Computed values

1. tetragonal MgPt₅P (P4/mmm), silver on the magnesium site (Ag_{Mg}), 1-in-4 replacement: SCAN (remark: doubtful: it includes the strain energy of another functional's geometry) substitution energy 3.54 eV
2. hexagonal Y₂AuCuSi₂ (P-6m2), zinc on the copper site (Zn_{Cu}), 1-in-4 replacement: DFT (r2SCAN) substitution energy 0.07 eV